Computed values

DFT-LDA run on rocksalt NaCl(110) surface, 6.0 Å thick film (remark: doubtful: it includes the strain energy of another functional's geometry) finished: surface energy = 0.4 J/m2; vs experiment: NaCl (Fm-3m): surface energy 0.3 J/m² (experimental)
PET-OMat-S (machine-learned potential) run on In3Al2P3As2 (space group Cm), (010) surface, 6.1 Å film finished: surface energy = 0.6 J/m2